Computed values

With HSE06 ΔSCF on r2SCAN+rVV10 geometries, we obtain for a surface O atom (bonded to H and Ti, and to Al of the adsorbate; donating an H bond to O; level with the adsorbate-free surface's top heavy atom) beside intact adsorbed AlMe3 on hydroxylated anatase TiO₂(001) surface (4.7 terminal OH/nm²) (θ = 0.78 nm⁻²) (remark: its lab check passed, but had no case like this; the real surface's full reconstruction is left out; at best metastable, as a reacted form is lower) an E_B(O 1s) (adsorbate-free surface E_vac = 0, calibrated to one experimental line) of 536.87 eV and a binding energy offset of the oxygen 1s photoemission peak from the substrate's own peak of 1.11 eV. Calculations on an O atom (bonded to O, and to 2 Hf of the surface) of intact adsorbed O3 on bare m-HfO₂(001) surface (θ = 0.95 nm⁻²) with HSE06 ΔSCF on r2SCAN+rVV10 geometries (remark: its lab check passed, but had no case like this; the surface is metastable, as it has a lower form; at best metastable, as a reacted form is lower; a bond of the surface opens; less sure, as electrons probably drifted into a level that the hole pulls down) yield an E_B(O 1s) (adsorbate-free surface E_vac = 0, calibrated to one experimental line) of 537.63 eV and a binding energy offset of the oxygen 1s photoemission peak from the substrate's own peak of 1.58 eV. Calculations on a surface O atom (bonded to Si, and to P of the adsorbate; 0.4 Å below the adsorbate-free surface's top heavy atom) beside the adsorbed product of the step O-H* + P(NMe2)3 → O-P(NMe2)2* + HNMe2 on (101)-oriented α-cristobalite SiO₂ with a single-silanol surface concentration of 4.9 × 10¹⁴ cm⁻² (θ = 0.61 nm⁻²) with HSE06 ΔSCF on r2SCAN+rVV10 geometries (remark: its lab check passed, but had no case like this; the product may have lower forms) yield an E_B(O 1s) (adsorbate-free surface E_vac = 0, calibrated to one experimental line) of 537.98 eV and a binding energy offset of the oxygen 1s photoemission peak from the substrate's own peak of 0.03 eV. With HSE06 ΔSCF on r2SCAN+rVV10 geometries, we obtain for a surface O atom (bonded to H, and to Hf of the adsorbate; accepting an H bond from O, donating an H bond to O; 1.5 Å below the adsorbate-free surface's top heavy atom) beside the adsorbed product of the step O-H* + O-Hf(NMe2)3* → (O)2Hf(NMe2)2* + HNMe2 (earlier: Hf(NMe2)4 binds at O-H and loses NMe2 as HNMe2) on amorphous InGaZnO₄ surface with OH at an areal density of 6.9 nm⁻² (θ = 0.86 nm⁻²) (remark: its lab check passed, but had no case like this; one small patch, and a learned potential made the glass; the surface is metastable, as it has a lower form; the product may have lower forms) an E_B(O 1s) (adsorbate-free surface E_vac = 0, calibrated to one experimental line) of 535.22 eV and a binding energy offset of the oxygen 1s photoemission peak from the substrate's own peak of 0.68 eV. Calculations on an O atom (in C5H7NiO2; bonded to C and Ni; one of 2 alike) of the adsorbed product of the step Si-H* + Ni(acac)2 → Si-Ni(acac)* + Hacac on H–Si(100)(2×1) with one Si–H bond per dimer atom (θ = 0.85 nm⁻²) with HSE06 ΔSCF on r2SCAN+rVV10 geometries (remark: its lab check passed, but had no case like this; the product may have lower forms) yield an E_B(O 1s) (adsorbate-free surface E_vac = 0, calibrated to one experimental line) of 535.73 eV. With HSE06 ΔSCF on r2SCAN+rVV10 geometries, we obtain for a surface O atom (bonded to H and Zr, and to Zr of the adsorbate; 0.3 Å above the adsorbate-free surface's top heavy atom) beside intact adsorbed Zr(NEtMe)4 on hydroxylated monoclinic ZrO₂(-111) surface (4.5 bridging OH/nm²) (θ = 0.75 nm⁻²) (remark: its lab check passed, but had no case like this; a bond of the surface opens) an E_B(O 1s) (adsorbate-free surface E_vac = 0, calibrated to one experimental line) of 536.30 eV and a binding energy offset of the oxygen 1s photoemission peak from the substrate's own peak of 1.66 eV. Calculations on an O atom (in a molecule with no bond to the surface; bonded to C; accepting 2 H bonds from O) of intact adsorbed benzaldehyde on hydroxylated α-Al2O3(0001), with 15.3 bridging OH per nm² (coverage 0.73 per nm²) with HSE06 ΔSCF on r2SCAN+rVV10 geometries (remark: its lab check passed, but had no case like this; less sure, as electrons probably drifted into a level that the hole pulls down) yield an E_B(O 1s) (adsorbate-free surface E_vac = 0, calibrated to one experimental line) of 536.39 eV and a binding energy offset of the oxygen 1s photoemission peak from the substrate's own peak of 2.23 eV. With PBEsol ΔSCF on r2SCAN+rVV10 geometries, we obtain for a surface O atom (bonded to H and 2 La, and to Ta of the adsorbate; donating an H bond to O; level with the adsorbate-free surface's top heavy atom) beside the adsorbed product of the step O-H* + Ta(NtBu)(NEt2)3 → O-Ta(NtBu)(NEt2)2* + HNEt2 on hydroxylated hexagonal La₂O₃(0001) (10.0 OH/nm²) (θ = 0.83 nm⁻²) (remark: its lab check passed, but had no case like this; one of several forms of this termination; the surface is metastable, as it has a lower form; the product may have lower forms; a little less sure, as it converged slowly) an E_B(O 1s) (adsorbate-free surface E_vac = 0, calibrated to one experimental line) of 534.54 eV. With PBEsol ΔSCF on r2SCAN+rVV10 geometries, we obtain for an O atom (in C2H3O2, which has no bond to the surface; bonded to C; accepting 2 H bonds from N; one of 2 alike) of reacted acetic acid (split into C2H3O2 (with no bond to the surface) and H (on N)) on GaN(0001) with 75% NH₂ and 25% NH₃ on the top-layer Ga sites (θ = 0.95 nm⁻²) (remark: its lab check passed, but had no case like this; the slab has an unscreened polarization field; the slab's own field lowers the top's lines by roughly 0.2 eV against the substrate's; other products may be lower) an E_B(O 1s) (adsorbate-free surface E_vac = 0, calibrated to one experimental line) of 534.87 eV. Calculations on a surface O atom (bonded to H and Zn, and to C of the adsorbate; donating an H bond to O; 0.7 Å above the adsorbate-free surface's top heavy atom) beside intact adsorbed C2H4 on hydroxylated wurtzite ZnO(0001), with 5.6 bridging OH per nm² (coverage 0.92 per nm²) with HSE06 ΔSCF on r2SCAN+rVV10 geometries (remark: the slab has an unscreened polarization field; the slab's own field lowers the top's lines by roughly 0.2 eV against the substrate's; a bond of the surface opens) yield an E_B(O 1s) (adsorbate-free surface E_vac = 0, calibrated to one experimental line) of 535.31 eV and a binding energy offset of the oxygen 1s photoemission peak from the substrate's own peak of 2.19 eV. With r2SCAN ΔSCF, we obtain for an O atom (bonded to 2 Ti at 1.92 to 1.94 Å and 1 Hf at 2.10 Å; bonded to the added Ti; 2.0 Å into the monoclinic HfO2(010) from the electrode's outer plane) at Ti on Hf's site (2.9 Å into the monoclinic HfO2(010) from the electrode's outer plane) in a stack of monoclinic HfO2(010) between TiN(001) electrodes with 7.5 more O per nm² (remark: atoms' shifts narrowly missed their lab check; one small model of the interface; the oxide's binding energies are probably too high) a Fermi-level-referenced O 1s binding energy (calibrated with one measured line) of 530.00 eV. Calculations on a surface O atom (bonded to 2 Ta, and to Al of the adsorbate; 2.5 Å below the adsorbate-free surface's top heavy atom) beside the adsorbed product of the step O-H* + O-AlMe2* → (O)2AlMe* + CH4 (earlier: AlMe3 monomer binds at O-H and loses Me as CH4) on amorphous Ta₂O₅ surface with OH at an areal density of 4.7 nm⁻² (θ = 0.79 nm⁻²) with r2SCAN ΔSCF on r2SCAN+rVV10 geometries (remark: its lab check passed, but had no case like this; one small patch, and a learned potential made the glass; the surface is metastable, as it has a lower form; the product may have lower forms) yield an E_B(O 1s) (adsorbate-free surface E_vac = 0, calibrated to one experimental line) of 536.03 eV, a binding energy offset of the oxygen 1s photoemission peak from the substrate's own peak of 0.80 eV, an initial-state term of ΔE_B(O 1s) relative to the substrate line of 0.50 eV and an O 1s final-state shift vs. the substrate line of 0.30 eV. Calculations on an O atom (in O2; bonded to O; accepting an H bond from N) of reacted O3 (split into H2NO (with NH2 from the slab, with no bond to the surface) and O2 (on Si)) on β-Si₃N₄ (10-10) facet functionalized with NH₂ at 4.5/nm² and NH at 4.5/nm² (θ = 0.76 nm⁻²) with PBEsol ΔSCF on r2SCAN+rVV10 geometries (remark: its lab check passed, but had no case like this; other products may be lower; less sure, as electrons probably drifted into a level that the hole pulls down) yield an E_B(O 1s) (adsorbate-free surface E_vac = 0, calibrated to one experimental line) of 536.47 eV. Calculations on an O atom (in HO4Ru; bonded to Ru) of reacted RuO4 (turned into HO4Ru (with H from the slab, on Ge)) on Ge(100)-2×1 surface saturated with H–Ge–Ge–OH dimers, all oriented the same way within a row (θ = 0.78 nm⁻²) with HSE06 ΔSCF on r2SCAN+rVV10 geometries (remark: its lab check passed, but had no case like this; other products may be lower; less sure, as electrons probably drifted into a level that the hole pulls down) yield an E_B(O 1s) (adsorbate-free surface E_vac = 0, calibrated to one experimental line) of 535.15 eV.